Computed values

Crystal & Symmetry & Functional & Formation energy [eV/atom] \\
\hline
Sr2CrWO6 & No. 87 & r2SCAN & -2.8 \\
Cs3SrAlSn3 & No. 36 & r2SCAN & -0.3 \\
Sc2Ni3As & No. 194 & r2SCAN & -0.7 \\
Ni6Ge2C & No. 189 & r2SCAN & -0.1 \\